DFT results

Task: estimate the HSE06 result for the (100) surface of tetragonal LiMgBN2 in #119 (thickness t = 11.3 Å).
Answer: ionisation energy 5.52 eV

Q: What does r²SCAN+rVV10 give for the (010) surface of monoclinic Mg2Nb2O7 in #12 (thickness t = 8.7 Å)?
A: The ionisation energy is 7.38 eV.

Q: What does r²SCAN give for the (100) surface of monoclinic CaYAgS3 in #11 (thickness t = 21.9 Å)?
A: The ionisation energy is 5.60 eV.

Task: estimate the HSE12s result for the (010) surface of triclinic BaSn2Te3 in #2 (thickness t = 20.9 Å).
Answer: ionisation energy 5.48 eV

Task: estimate the r²SCAN result for the (100) surface of tetragonal lead diselenide (PbSe2) in #140 (thickness t = 12.8 Å).
Answer: ionisation energy 4.92 eV

Q: What does r²SCAN give for the (101) surface of tetragonal CsCuF3 in #127 (thickness t = 10.0 Å)?
A: The ionisation energy is 6.18 eV.

Q: What does SCAN+rVV10 give for the (311) surface of alpha-Sn in Fd-3m (7.9 Å film, hydrogen-capped)?
A: The ionisation energy is 4.96 eV.

Q: What does BEEF-vdW give for the (11-20) surface of trigonal SrMnTeO6 in #149 (thickness t = 5.1 Å)?
A: The ionisation energy is 6.24 eV.

Q: What does OFR2 give for the (010) surface of monoclinic PbGe2F6 in #12 (thickness t = 10.4 Å)?
A: The ionisation energy is 5.93 eV.

Task: estimate the HSE12s result for the (10-10) surface of rhombohedral sodium azide (thickness t = 6.3 Å).
Answer: ionisation energy 6.06 eV

Task: estimate the PBEsol result for the (110) surface of monoclinic RbHgF2Br in #11 (thickness t = 15.6 Å).
Answer: ionisation energy 6.82 eV

Q: What does LDA give for an isolated sheet of monoclinic magnesium molybdate (MgMoO4) in #15 (2 ML)?
A: The ionisation energy is 8.11 eV.